Computed values

Within r2SCAN, orthorhombic Sc2CsSe6 (space group Immm, no. 71) is found to have a density of 4.53 g/cm³, an energy above competing phases of 126 meV/atom, a cohesive energy of 3.93 eV/atom and a states at Fermi level of 0.37 per eV per atom.
monoclinic Li3CN5 (space group Cm, no. 8) was studied in r2SCAN, where its energy of formation equals -0.47 eV per atom.
Li2AgAs (space group P63/mmc) was studied in PBE, where its energy of formation equals -0.50 eV per atom.
Within r2SCAN, cubic NiCo2Fe (space group Pm-3m, no. 221) is found to have a density of 8.68 g/cm³, an energy above competing phases of 92 meV/atom, a cohesive energy of 4.72 eV/atom and a states at Fermi level of 0.72 per eV per atom.
Within r2SCAN+rVV10, CsGaS3 (space group P21/c) is found to have an energy of formation of -1.01 eV per atom.
Within PBE, tetragonal Os4PrB4 (space group P42/nmc, no. 137) is found to have an energy of formation of -0.22 eV per atom.
Within r2SCAN, cubic AuTm6SiN2 (space group Fm-3m, no. 225) is found to have a volume of 19.6 Å³ per atom.
TiSi2S4Br3 (space group Imma) was studied in r2SCAN+rVV10, where its density equals 2.92 g/cm³ and its cohesive energy equals 4.13 eV/atom.